Relaxed structures from a DFT study of interstitial Be at the Ga core of the 30° Shockley partial in GaAs (F-43m)

They can include metastable forms and reference structures, such as a clean host or a free molecule. Learned potentials proposed many of the starting structures, and made any amorphous part.

The defect in the dipole's cell (As288BeGa288), relaxed in r2SCAN:
577
Lattice="21.4436 -19.6645 0.9696 20.3312 19.6645 -0.8532 0 0 16.0337" pbc="T T T"
As 12.494 9.411 -0.359
Ga 28.724 10.218 -0.282
As 17.195 6.133 -0.182
As 24.151 6.119 -0.151
Ga 26.458 6.932 -0.204
As 19.489 9.393 -0.161
As 26.427 9.384 -0.206
Ga 14.83 10.218 -0.231
Ga 21.806 10.206 -0.155
As 14.856 12.679 -0.202
As 21.913 2.849 -0.072
Ga 17.26 3.682 -0.117
Ga 24.218 3.667 -0.097
Ga 19.516 6.94 -0.15
As 21.806 12.66 -0.118
Ga 17.189 13.486 -0.126
Ga 24.116 13.476 -0.146
As 24.138 15.931 -0.07
Ga 22.026 0.397 0.045
As 17.254 15.941 -0.036
Ga 19.584 16.777 -0.012
As 12.969 -0.458 0.145
Ga 15.214 0.413 0.055
Ga 26.862 -2.863 0.241
Ga 12.987 -2.919 0.291
As 31.642 -3.569 0.39
Ga 10.73 -6.309 0.475
Ga 31.625 -6.055 0.492
As 10.758 -3.899 0.481
As 8.393 -7.012 0.6
Ga 6.101 -2.902 0.725
Ga 34 -2.795 0.873
As 6.141 -0.427 0.864
Ga 3.903 0.443 0.972
As 41.225 -0.424 1.108
Ga 38.936 0.413 1.176
As 4.22 2.886 1.21
Ga 6.581 3.689 1.272
As 34.151 -0.357 1.397
As 6.637 6.147 1.372
Ga 34.476 3.721 1.523
As 34.52 6.168 1.546
Ga 8.982 6.934 1.559
Ga 11.329 10.262 1.617
As 11.426 2.81 1.685
As 32.203 2.88 1.736
As 13.689 6.132 1.723
Ga 29.906 6.992 1.681
As 29.892 9.432 1.7
As 9.583 -0.623 1.768
Ga 13.742 3.676 1.799
Ga 27.684 3.67 1.847
As 27.621 6.128 1.79
Ga 16.017 6.947 1.807
As 16.001 9.403 1.787
As 22.961 9.387 1.845
Ga 18.327 10.212 1.841
Ga 25.271 10.199 1.807
As 25.263 12.651 1.839
As 18.432 2.856 1.911
As 25.384 2.853 1.909
Ga 20.745 3.669 1.92
As 20.679 6.122 1.863
Ga 22.992 6.934 1.853
As 18.341 12.668 1.88
Ga 20.661 13.486 1.898
As 23.218 -0.422 2.047
As 30.214 -0.324 1.978
Ga 25.519 0.401 2.012
As 20.712 15.942 1.983
Ga 23.027 16.774 1.964
As 16.276 -0.417 2.115
Ga 11.765 0.396 2.078
Ga 18.575 0.407 2.069
As 18.727 -16.788 2.22
Ga 21.04 -15.957 2.183
As 21.043 -3.688 2.191
Ga 16.409 -2.87 2.219
Ga 23.355 -2.873 2.192
As 21.107 -13.501 2.258
Ga 16.491 -12.682 2.32
Ga 23.427 -12.681 2.266
As 16.499 -10.229 2.341
As 23.453 -10.223 2.293
Ga 18.808 -9.411 2.296
Ga 25.779 -9.405 2.335
As 18.788 -6.957 2.277
As 25.778 -6.945 2.307
Ga 21.1 -6.141 2.26
As 14.116 -3.706 2.311
As 28.079 -3.65 2.282
Ga 30.403 -2.762 2.323
Ga 14.156 -6.161 2.357
Ga 28.106 -6.112 2.377
Ga 9.557 -3.012 2.412
Be 32.194 0.668 2.393
As 30.45 -10.253 2.485
Ga 11.877 -9.445 2.473
As 11.862 -7.002 2.5
As 32.793 -6.926 2.534
Ga 7.234 -6.203 2.619
As 7.251 -3.758 2.674
Ga 35.136 -6.144 2.76
Ga 7.494 0.415 2.751
As 35.192 -3.685 2.851
Ga 37.548 -2.889 2.946
As 2.835 -0.425 2.982
Ga 0.552 0.421 3.045
As 37.798 -0.437 3.162
Ga 35.527 0.387 3.34
As 7.796 2.828 3.264
As 35.623 2.87 3.485
Ga 10.169 3.589 3.611
As 10.163 6.074 3.596
Ga 33.378 6.981 3.568
As 12.494 9.41 3.649
Ga 31.081 3.819 3.731
As 31.054 6.239 3.676
Ga 12.492 6.935 3.7
Ga 28.736 10.222 3.722
As 14.925 2.854 3.847
As 28.832 2.862 3.847
As 17.189 6.126 3.827
Ga 26.464 6.944 3.8
As 19.49 9.393 3.847
As 26.432 9.396 3.799
Ga 14.827 10.223 3.779
As 14.847 12.685 3.809
As 21.916 2.852 3.932
Ga 17.252 3.672 3.895
Ga 24.219 3.669 3.906
As 24.158 6.123 3.854
Ga 19.512 6.938 3.859
Ga 21.808 10.209 3.853
As 21.817 12.666 3.889
Ga 17.18 13.488 3.887
Ga 24.131 13.486 3.861
As 24.182 15.945 3.936
As 26.653 -0.417 4.043
Ga 22.059 0.401 4.04
Ga 28.951 0.386 3.977
As 17.236 15.944 3.982
Ga 19.564 16.774 4.002
As 19.764 -0.419 4.063
Ga 15.055 0.41 4.088
As 22.184 -16.782 4.181
Ga 17.583 -15.96 4.248
Ga 24.512 -15.951 4.19
As 17.577 -3.692 4.22
As 24.536 -3.689 4.218
Ga 19.878 -2.871 4.186
Ga 26.855 -2.86 4.248
As 12.731 -0.437 4.201
As 17.641 -13.503 4.308
As 24.584 -13.496 4.273
Ga 19.95 -12.682 4.271
Ga 26.916 -12.681 4.335
As 19.967 -10.226 4.297
Ga 22.283 -9.409 4.293
As 15.327 -6.968 4.345
As 22.268 -6.955 4.272
Ga 17.63 -6.145 4.283
Ga 24.589 -6.141 4.295
Ga 12.94 -2.886 4.303
As 13.049 -10.247 4.443
As 26.952 -10.22 4.353
Ga 15.348 -9.417 4.356
As 29.302 -6.925 4.408
As 31.669 -3.573 4.398
Ga 29.286 -9.4 4.46
Ga 10.671 -6.145 4.492
Ga 31.632 -6.054 4.5
As 10.637 -3.664 4.505
As 8.384 -6.995 4.608
Ga 6.17 -2.903 4.727
Ga 32.247 0.649 4.69
As 6.417 -0.438 4.823
Ga 34.047 -2.831 4.863
Ga 4.09 0.417 4.945
As 41.161 -0.427 5.139
Ga 38.876 0.413 5.217
As 4.248 2.874 5.208
As 34.35 -0.422 5.313
Ga 6.596 3.678 5.265
As 6.647 6.14 5.369
Ga 34.495 3.753 5.502
As 34.533 6.192 5.554
Ga 8.986 6.934 5.56
Ga 11.329 10.26 5.626
As 11.384 2.786 5.717
As 32.23 2.936 5.656
As 13.676 6.115 5.736
Ga 29.905 6.997 5.706
As 29.89 9.435 5.714
Ga 13.723 3.651 5.817
Ga 27.664 3.686 5.83
As 27.615 6.14 5.799
Ga 16.009 6.937 5.815
As 15.997 9.396 5.793
Ga 18.325 10.207 5.848
Ga 25.269 10.195 5.815
As 30.275 -0.336 5.942
As 18.436 2.856 5.916
As 25.371 2.854 5.917
Ga 20.747 3.67 5.925
As 20.681 6.122 5.869
Ga 22.993 6.933 5.858
As 22.96 9.386 5.853
As 25.258 12.645 5.853
As 18.344 12.664 5.884
Ga 20.664 13.485 5.902
Ga 18.59 0.407 6.039
Ga 25.489 0.4 6.031
As 20.719 15.941 5.982
Ga 23.034 16.78 5.958
As 16.299 -0.422 6.061
As 23.196 -0.423 6.067
As 18.721 -16.788 6.235
Ga 21.034 -15.955 6.197
As 21.04 -3.687 6.205
Ga 16.41 -2.875 6.212
Ga 23.352 -2.873 6.201
As 21.102 -13.5 6.268
Ga 16.502 -12.668 6.327
Ga 23.421 -12.676 6.276
As 23.451 -10.22 6.301
Ga 18.812 -9.405 6.307
Ga 25.777 -9.405 6.345
As 18.788 -6.953 6.291
As 25.777 -6.946 6.315
Ga 14.161 -6.165 6.35
Ga 21.1 -6.14 6.271
As 14.118 -3.712 6.288
As 28.078 -3.656 6.284
Ga 30.399 -2.765 6.308
Ga 11.625 0.384 6.275
As 16.504 -10.218 6.354
Ga 11.876 -9.448 6.446
As 11.865 -7.007 6.441
Ga 28.105 -6.116 6.383
As 30.451 -10.255 6.49
As 32.792 -6.929 6.545
Ga 7.228 -6.215 6.638
Ga 9.524 -3.01 6.63
As 7.226 -3.775 6.72
Ga 35.132 -6.145 6.781
As 35.18 -3.688 6.883
As 2.873 -0.418 6.923
Ga 37.529 -2.877 6.967
Ga 0.583 0.42 7.004
Ga 7.351 0.435 6.953
As 37.71 -0.419 7.212
As 9.516 -0.616 7.26
Ga 35.413 0.438 7.348
As 7.757 2.854 7.292
As 35.601 2.898 7.489
Ga 10.147 3.606 7.634
As 10.154 6.085 7.607
Ga 33.369 6.994 7.574
Ga 31.084 3.73 7.663
As 31.067 6.182 7.679
Ga 12.488 6.936 7.71
As 12.494 9.409 7.657
Ga 28.724 10.22 7.731
As 28.811 2.883 7.835
As 17.195 6.133 7.835
Ga 26.455 6.938 7.811
As 26.426 9.388 7.81
Ga 14.83 10.217 7.787
As 14.856 12.677 7.816
Ga 28.99 0.434 7.874
As 21.908 2.85 7.943
As 14.948 2.852 7.854
Ga 17.261 3.682 7.9
Ga 24.212 3.669 7.915
As 24.15 6.121 7.864
Ga 19.517 6.94 7.867
As 19.489 9.393 7.856
Ga 21.806 10.205 7.863
As 21.807 12.66 7.9
Ga 17.188 13.487 7.89
Ga 24.116 13.475 7.872
As 24.139 15.93 7.948
As 26.69 -0.41 8.024
As 17.253 15.943 7.979
Ga 19.583 16.777 8.006
As 19.72 -0.418 8.078
Ga 15.214 0.413 8.072
Ga 22.021 0.397 8.052
As 22.194 -16.784 8.182
Ga 24.522 -15.955 8.189
As 17.56 -3.687 8.23
As 24.539 -3.685 8.224
Ga 19.865 -2.869 8.194
Ga 26.858 -2.857 8.245
As 12.969 -0.457 8.162
Ga 17.577 -15.96 8.258
As 17.638 -13.503 8.318
As 24.587 -13.5 8.273
Ga 19.949 -12.683 8.281
Ga 26.921 -12.694 8.337
As 19.969 -10.227 8.306
Ga 22.284 -9.409 8.303
As 22.271 -6.955 8.281
Ga 17.619 -6.141 8.293
Ga 24.592 -6.139 8.302
Ga 12.988 -2.919 8.308
As 26.951 -10.23 8.359
Ga 15.337 -9.413 8.366
As 15.312 -6.961 8.356
As 29.295 -6.934 8.417
As 31.642 -3.584 8.402
As 13.028 -10.221 8.453
Ga 29.284 -9.408 8.468
Ga 10.731 -6.309 8.491
Ga 31.624 -6.065 8.509
As 10.758 -3.899 8.498
As 8.393 -7.01 8.616
Ga 6.101 -2.902 8.743
Ga 33.998 -2.815 8.881
As 6.141 -0.428 8.883
Ga 3.903 0.442 8.991
As 41.223 -0.424 9.127
Ga 38.931 0.41 9.189
As 4.22 2.885 9.228
As 34.177 -0.375 9.312
Ga 6.581 3.688 9.289
As 6.636 6.145 9.39
Ga 34.49 3.743 9.526
As 34.525 6.186 9.559
Ga 8.981 6.932 9.576
Ga 11.328 10.255 9.635
As 11.427 2.81 9.703
As 32.186 3.002 9.68
As 13.689 6.132 9.74
Ga 29.904 6.997 9.687
As 29.89 9.436 9.714
As 9.584 -0.623 9.786
Ga 13.743 3.676 9.816
As 27.618 6.135 9.805
Ga 16.017 6.946 9.825
As 16.001 9.403 9.805
Ga 25.272 10.199 9.825
As 30.035 -0.413 9.929
As 18.433 2.856 9.928
As 25.375 2.855 9.922
Ga 20.745 3.669 9.938
Ga 27.671 3.68 9.855
As 20.68 6.121 9.88
Ga 22.993 6.934 9.871
As 22.962 9.387 9.863
Ga 18.327 10.212 9.858
As 18.341 12.668 9.896
As 25.264 12.651 9.857
Ga 20.661 13.486 9.915
Ga 25.497 0.402 10.008
As 20.712 15.942 10.001
Ga 23.027 16.773 9.981
As 16.278 -0.416 10.132
As 23.203 -0.423 10.057
Ga 11.766 0.396 10.095
Ga 18.577 0.407 10.086
As 18.728 -16.791 10.237
Ga 21.04 -15.959 10.202
As 21.04 -3.688 10.207
Ga 16.409 -2.869 10.236
Ga 23.351 -2.873 10.205
As 21.105 -13.504 10.275
Ga 16.496 -12.672 10.335
Ga 23.425 -12.685 10.283
As 23.449 -10.228 10.31
Ga 18.81 -9.408 10.312
As 18.788 -6.955 10.294
As 25.766 -6.957 10.323
Ga 21.099 -6.141 10.276
As 14.117 -3.706 10.328
As 28.049 -3.678 10.295
Ga 30.37 -2.823 10.325
Ga 32.165 0.653 10.325
As 16.501 -10.222 10.357
Ga 25.773 -9.414 10.351
Ga 14.156 -6.16 10.373
Ga 28.092 -6.134 10.393
Ga 9.558 -3.013 10.43
As 30.449 -10.257 10.502
Ga 11.876 -9.444 10.49
As 11.862 -7.001 10.518
As 32.794 -6.934 10.551
Ga 7.236 -6.205 10.636
As 7.252 -3.76 10.692
Ga 35.135 -6.149 10.779
Ga 7.495 0.414 10.769
As 35.188 -3.692 10.867
Ga 37.545 -2.892 10.962
As 2.833 -0.426 11
Ga 0.548 0.419 11.062
As 37.781 -0.438 11.177
Ga 35.496 0.364 11.289
As 7.796 2.828 11.281
As 35.61 2.852 11.486
Ga 10.17 3.588 11.629
As 10.163 6.074 11.614
Ga 33.378 6.981 11.585
Ga 31.07 3.848 11.686
As 31.046 6.261 11.695
Ga 12.492 6.934 11.718
As 12.494 9.408 11.668
Ga 28.738 10.218 11.742
As 28.829 2.862 11.846
As 17.19 6.125 11.845
Ga 26.466 6.943 11.819
As 26.433 9.395 11.819
Ga 14.827 10.222 11.797
As 14.847 12.685 11.828
Ga 28.87 0.382 11.921
As 14.926 2.854 11.864
Ga 17.253 3.671 11.913
Ga 24.221 3.668 11.926
As 24.16 6.122 11.873
Ga 19.512 6.937 11.877
As 19.491 9.392 11.864
Ga 21.808 10.208 11.871
As 21.818 12.665 11.906
Ga 17.181 13.486 11.903
Ga 24.131 13.485 11.879
As 21.918 2.851 11.952
As 17.236 15.941 11.997
As 24.183 15.945 11.953
Ga 19.563 16.774 12.018
As 19.766 -0.419 12.083
As 26.598 -0.428 12.054
Ga 15.057 0.409 12.106
Ga 22.061 0.401 12.06
As 22.182 -16.784 12.199
Ga 24.511 -15.953 12.208
As 17.577 -3.692 12.237
As 24.526 -3.695 12.234
Ga 19.879 -2.871 12.204
As 12.732 -0.437 12.218
Ga 17.573 -15.967 12.258
As 17.636 -13.508 12.323
As 24.583 -13.498 12.291
Ga 19.946 -12.686 12.287
As 19.963 -10.23 12.314
Ga 22.28 -9.413 12.31
As 22.263 -6.959 12.29
Ga 17.631 -6.144 12.3
Ga 24.584 -6.148 12.312
Ga 12.941 -2.886 12.321
Ga 26.842 -2.869 12.262
Ga 26.915 -12.684 12.353
As 26.95 -10.223 12.37
Ga 15.348 -9.416 12.374
As 15.327 -6.967 12.362
As 29.297 -6.933 12.424
As 31.657 -3.586 12.407
As 13.049 -10.247 12.461
Ga 29.284 -9.406 12.478
Ga 10.672 -6.145 12.51
Ga 31.629 -6.068 12.515
As 10.638 -3.665 12.522
As 8.385 -6.997 12.627
Ga 6.171 -2.904 12.744
As 6.417 -0.439 12.839
Ga 32.218 0.647 12.796
Ga 34.033 -2.842 12.877
Ga 4.09 0.416 12.961
As 41.15 -0.426 13.155
Ga 38.862 0.414 13.228
As 4.249 2.873 13.225
As 34.345 -0.425 13.324
Ga 6.596 3.679 13.282
As 6.647 6.14 13.386
Ga 34.5 3.732 13.511
As 32.202 2.977 13.648
As 34.529 6.177 13.57
Ga 8.987 6.934 13.578
Ga 11.328 10.261 13.644
As 11.385 2.786 13.734
Ga 29.903 6.993 13.732
As 29.891 9.432 13.738
Ga 13.723 3.651 13.834
As 13.677 6.115 13.753
As 27.618 6.13 13.818
Ga 16.009 6.936 13.832
As 15.998 9.395 13.81
Ga 25.27 10.194 13.834
As 30.171 -0.366 13.894
As 18.438 2.856 13.934
As 25.38 2.854 13.938
Ga 20.749 3.669 13.944
Ga 27.679 3.673 13.85
As 20.682 6.121 13.887
Ga 22.994 6.932 13.876
As 22.961 9.385 13.87
Ga 18.326 10.207 13.865
As 25.258 12.644 13.871
As 18.344 12.663 13.901
Ga 20.664 13.485 13.918
As 20.719 15.942 13.998
Ga 23.034 16.78 13.974
As 16.302 -0.423 14.079
As 23.197 -0.424 14.093
Ga 18.593 0.406 14.059
Ga 25.489 0.402 14.063
As 18.71 -16.789 14.25
Ga 21.028 -15.957 14.213
As 21.04 -3.689 14.224
Ga 16.41 -2.875 14.23
Ga 23.352 -2.875 14.222
As 21.099 -13.502 14.285
Ga 16.498 -12.675 14.342
Ga 23.419 -12.678 14.293
As 23.449 -10.222 14.318
Ga 18.809 -9.409 14.324
As 18.786 -6.956 14.309
As 25.773 -6.949 14.332
Ga 21.098 -6.142 14.289
As 14.119 -3.712 14.306
As 28.066 -3.661 14.301
Ga 30.392 -2.795 14.321
Ga 11.625 0.384 14.292
As 16.501 -10.224 14.371
Ga 25.775 -9.407 14.362
Ga 14.161 -6.165 14.368
Ga 28.102 -6.122 14.4
As 30.451 -10.255 14.509
Ga 11.877 -9.45 14.464
As 11.865 -7.008 14.459
As 32.791 -6.927 14.563
Ga 9.524 -3.01 14.647
Ga 7.228 -6.216 14.656
As 7.226 -3.776 14.737
Ga 35.131 -6.141 14.799
As 35.175 -3.68 14.904
As 2.871 -0.417 14.937
Ga 37.53 -2.887 14.983
Ga 0.581 0.421 15.017
Ga 7.351 0.435 14.969
As 37.714 -0.429 15.233
As 9.516 -0.616 15.276
As 7.758 2.855 15.309
Ga 35.419 0.408 15.411
As 35.586 2.879 15.513
As 10.154 6.085 15.625
Ga 33.378 6.989 15.594
Ga 10.148 3.606 15.651
As 31.075 6.181 15.707
Ga 12.488 6.937 15.727
Ga 31.103 3.733 15.751
Ga 32.167 0.724 15.889
As 14.947 2.852 15.87
As 28.829 2.866 15.859
Ga 29.004 0.409 15.962
As 19.724 -0.417 16.099
As 26.7 -0.418 16.056
As 22.191 -16.784 16.197
Ga 24.52 -15.954 16.205
As 17.561 -3.687 16.248
As 24.541 -3.687 16.243
Ga 19.865 -2.869 16.213
Ga 17.567 -15.967 16.276
As 17.633 -13.509 16.335
As 24.587 -13.498 16.29
Ga 19.945 -12.686 16.299
As 19.967 -10.23 16.323
Ga 22.283 -9.41 16.321
As 22.271 -6.956 16.299
Ga 17.619 -6.141 16.311
Ga 24.592 -6.14 16.321
Ga 26.922 -12.692 16.354
As 26.953 -10.227 16.377
Ga 15.338 -9.415 16.384
As 15.312 -6.962 16.374
As 29.297 -6.928 16.434
As 13.03 -10.226 16.47
Ga 29.285 -9.404 16.486
